Simulation summary

r2SCAN-D4//PBE0-D3(BJ) run on gas-phase reaction Si5H12 + HF → Si(SiH3)3F + SiH4 (remark: not checked against measurements; the barrier from the reactants' complex may be much higher) finished: Δ‡H (one step, 298 K, from separated reactants) = 144.4 kJ/mol
r2SCAN meta-GGA run on Heusler Pd2ScAl (Fm-3m) (remark: not checked against measurements; the lattice has imaginary phonons at 295 K in one or more functionals) finished: Sc-s fraction of the projected DOS at the Fermi energy = 1 %, Sc p-orbital share of the PDOS at EF = 1 %, Sc-d fraction of the projected DOS at the Fermi energy = 32 %, Al-s fraction of the projected DOS at the Fermi energy = 3 %, Al p-orbital share of the PDOS at EF = 26 %, Pd-s fraction of the projected DOS at the Fermi energy = 5 %